First-principles data

r²SCAN predicts that ScYTl2Te3S (Pm) (remark: doubtful) has an average high-frequency dielectric constant of 9.206 and an isotropically averaged refractive index n(λ → ∞) of 3.034.